First-principles data

With r²SCAN+D3(BJ), we obtain for an Al-on-Mo substitution (next to 5 Se and 1 Te) in Mo3NbSe7Te (P1, no. 1) (1 in 6) a substitution energy E_sub of 2.44 eV.
With optB88-vdW, we obtain for SnAg2AsSe4 (P1, no. 1) (remark: doubtful: the cell's symmetry or starting geometry may have kept it from a lower structure) a density of states within about 0.4 eV of the Fermi energy of 0.390 states/eV per atom.
With GGA-PBEsol, we obtain for a neutral Ni-on-Au antisite in AuNi4Tb (F-43m, no. 216) (24-atom cell, from the pure elements) an E_form of 1.11 eV.
With TASK, we obtain for a neutral Ga-on-Al antisite (site 1 of 2) in Al2Ga4InN7 (Cm, no. 8) (42-atom cell) a calculated widest DOS gap near the Fermi level EF of 1.945 eV and a calculated electronic gap between occupied and empty levels of 1.945 eV.
With GGA-PBEsol, we obtain for InCuAgSc (F-43m, no. 216) a B0 of 105 GPa.
Calculations on a neutral Sb-on-P antisite in Ga6P2As3Sb (Pmm2) (24-atom cell) with HSE yield a calculated widest DOS gap near the Fermi level EF of 1.157 eV and a calculated electronic gap between occupied and empty levels of 1.157 eV.
Calculations on TiZrAg2Y2S8 (C2/m, no. 12) with HSE yield an optical absorption threshold at 10 per micron of 2.543 eV, a reflectance at 589 nm of 25.49 %, a 589 nm refractive index of 3.017, an extinction coefficient at 589 nm of 0.243, a 193 nm refractive index of 2.169 and an extinction coefficient at 193 nm of 1.217.
Calculations on RhRu5Ta2 (Amm2, no. 38) with MACE-MPA-0 (machine-learned potential) yield a B0 of 299 GPa.
With GGA-PBEsol, we obtain for a neutral Au-on-Ag antisite in Au2AgSn (P4/mmm) (32-atom cell, from the pure elements) an E_form of 0.04 eV.
Calculations on a (100)-oriented Fe7Mn surface (Cmmm, no. 65) (6.9 Å film) with GGA-PBEsol (remark: doubtful) yield a work function φ of 3.97 eV.
Calculations on Pd substituting for Pt (next to 3 Ni and 9 Pt) in Co3Pt3Ni (R3m) (16.7% Pd) with GGA-PBEsol yield a lattice constant a of 2.645 Å, a cell parameter along the c axis of 44.07 Å, a ⟨dNN⟩ (dopant site, 12-fold coordination) of 2.681 Å and a change in average atomic volume of -0.406 %.
With HSE, we obtain for ZrV2MnO6 (R3, no. 146) (remark: doubtful) a calculated widest DOS gap near the Fermi level EF of 2.184 eV.